DFT results

crystal, symmetry, functional, density of states at the Fermi level [per eV per atom]
Mo2NiRh9, "P-1, No. 2", r2SCAN, 1.04